Calculated properties

Calculations on InSc5Ge2 in I4/mcm, tetragonal with r2SCAN yield a formation energy per atom of -0.7 eV/atom.